At the revPBE0 level, KNa2Au3SbP (space group R3m, no. 160) shows a computed VBM–CBM gap of 1.62 eV.
According to sX-LDA, PdAl intermetallic (space group Pm-3m, no. 221) (using the PdCu cell parameters) has a computed VBM–CBM gap of 0.00 eV.
At the evGW@r2SCAN level, In3AlSbP3 (space group Pmm2, no. 25) shows a computed VBM–CBM gap of 1.34 eV.
According to SG4, the calcium lead hafnium oxide CaPbHf2O6 (space group Imm2, no. 44) (using the SrPbHf2O6 cell parameters) has a computed VBM–CBM gap of 3.26 eV.